First-principles data

α-cristobalite SiO2(101) with 4.9 single silanols per nm², reaction O-Mo(NtBu)2(NMe2)* + H2O + H2O → O-Mo(NtBu)2(OH)* + HNMe2 + H2O (co-reactant's ligand exchange; following O-H* + Mo(NtBu)2(NMe2)2 → O-Mo(NtBu)2(NMe2)* + HNMe2; the grafted Mo is bonded to one O of the surface), 1.63 nm² cell by r2SCAN+rVV10 → lower bound on the imaginary frequency of the transition state 540 cm-1
β-Si3N4(0001) with 6.0 OH and 6.0 NH per nm², etch step (*N)2(*NH)Si(OH) + HCl(g) → (*N)2(*NH)SiCl + H2O(g) (HCl replacing OH), 1.50 nm² cell by r2SCAN+rVV10 (remark: the surface is metastable, as it has a lower form; so low a frequency is only rough) → lower bound on the imaginary frequency of the transition state 179 cm-1
clean Si(001)-(2×1) surface, reaction SiH3Cl(g) → SiH2Cl* + H* (dissociative adsorption) at facing atoms of two dimer rows (bare Si and bare Si), 2.36 nm² cell by r2SCAN+rVV10 (remark: so low a frequency is only rough) → lower bound on the imaginary frequency of the transition state 122 cm-1